DFT results

- aluminum arsenide, magnesium interstitial (Mg_i), charge state +2, free-carrier scattering neglected: PBEsol (partly with r2SCAN force constants) + T-matrix and Boltzmann transport (remark: the same calculation in r2SCAN missed its lab check on dopants that give free carriers; the defect's scattering is probably a little low) defect concentration at which κ_latt(300 K) is 10% below its defect-free value 1.1e+19 cm⁻³, defect concentration at which κ_latt(300 K) is 50% below its defect-free value 1.8e+20 cm⁻³
- indium arsenide, tellurium-on-arsenic substitution (TeAs), charge state +1, free-carrier scattering neglected: r2SCAN + T-matrix and Boltzmann transport (remark: this method missed its lab check on dopants that give free carriers; the defect's scattering is probably a little low; the host's gap nearly or wholly closes in this functional) defect concentration at which κ_latt(300 K) is 10% below its defect-free value 2.1e+19 cm⁻³, defect concentration at which κ_latt(300 K) is 50% below its defect-free value 4.4e+20 cm⁻³
- alpha-Al2O3 (R-3c), C on O's site, charge +4, C relaxed off the site, like an interstitial beside a vacancy, no free-carrier scattering, averaged over directions: HSE06 (partly with r2SCAN force constants) + T-matrix and Boltzmann transport (remark: the same calculation in r2SCAN missed its lab check on dopants that give free carriers; the defect's scattering is probably a little low) defect concentration at which κ_latt(300 K) is 10% below its defect-free value 1.6e+19 cm⁻³, defect concentration at which κ_latt(300 K) is 50% below its defect-free value 2.5e+20 cm⁻³
- 4H-silicon carbide, copper-on-carbon substitution (CuC), 4H, C(k) site, q = +3, off-center Cu, no phonon-carrier scattering, orientational average: PBEsol (partly with r2SCAN force constants) + T-matrix and Boltzmann transport (remark: the same calculation in r2SCAN missed its lab check on dopants that give free carriers; the defect's scattering is probably a little low; may not be converged in the phonon mesh; from a small supercell, whose images affect the defect strongly) defect concentration at which κ_latt(300 K) is 10% below its defect-free value 2e+18 cm⁻³, defect concentration at which κ_latt(300 K) is 50% below its defect-free value 3.3e+19 cm⁻³
- diamond-cubic Ge (Fd-3m), Be on Ge's site, charge -2, no free-carrier scattering: HSE06 (partly with r2SCAN force constants) + T-matrix and Boltzmann transport (remark: the same calculation in r2SCAN missed its lab check on dopants that give free carriers; from a small supercell, whose images affect the defect strongly) defect concentration at which κ_latt(300 K) is 10% below its defect-free value 3.4e+19 cm⁻³, defect concentration at which κ_latt(300 K) is 50% below its defect-free value 5.1e+20 cm⁻³
- boron nitride (No. 216), fluorine-on-nitrogen substitution (FN), charge state +1, 1 unpaired electron, free-carrier scattering neglected: r2SCAN + T-matrix and Boltzmann transport (remark: this method missed its lab check on dopants that give free carriers; the defect's scattering is probably a little low; leaves out scattering by the defect's spin or reorientation; rough, as an atom is too loosely held to be harmonic) defect concentration at which κ_latt(300 K) is 10% below its defect-free value 3.5e+18 cm⁻³, defect concentration at which κ_latt(300 K) is 50% below its defect-free value 5.9e+19 cm⁻³
- aluminum nitride, germanium-on-aluminum substitution (GeAl), q = -1, without phonon-carrier scattering, orientational average: HSE06 (partly with r2SCAN force constants) + T-matrix and Boltzmann transport (remark: the same calculation in r2SCAN missed its lab check on dopants that give free carriers; the defect's scattering is probably a little low) defect concentration at which κ_latt(300 K) is 10% below its defect-free value 2e+18 cm⁻³, defect concentration at which κ_latt(300 K) is 50% below its defect-free value 3.4e+19 cm⁻³
- silicon, arsenic interstitial (As_i), charge state +1, free-carrier scattering neglected: HSE06 (partly with r2SCAN force constants) + T-matrix and Boltzmann transport (remark: the same calculation in r2SCAN missed its lab check on dopants that give free carriers; from a small supercell, whose images affect the defect strongly) defect concentration at which κ_latt(300 K) is 10% below its defect-free value 2.1e+18 cm⁻³, defect concentration at which κ_latt(300 K) is 50% below its defect-free value 4.3e+19 cm⁻³